Calculated properties

* NH2-terminated α-cristobalite SiO2(101) (4.9 NH2/nm²), reaction NH2* + BuSH → SBu* + NH3 (BuSH = butanethiol), 1.63 nm² cell: r2SCAN+rVV10 (remark: the slab has a lower form; the surface is metastable, as it has a lower form) d_Si-S (new bond, product state) 2.13 Å
* gas-phase reaction AlCpI2 → AlCpI + I: RPBE//PBE0-D3(BJ) (remark: not checked against measurements) enthalpy of reaction at 298 K 260.0 kJ mol⁻¹